Simulation summary

[r²SCAN+rVV10] SrTlRbCl6 in P-31c, no. 163: formation enthalpy = -1.9 eV/atom
[r²SCAN] NbY2B6 in P6/mmm, no. 191: formation enthalpy = -0.7 eV/atom
[r²SCAN] Ru3YbBa4O12 in Cm, no. 8: formation enthalpy = -2.4 eV/atom
[r²SCAN] In2Rh2Mg7 in Immm, no. 71: formation enthalpy = -0.3 eV/atom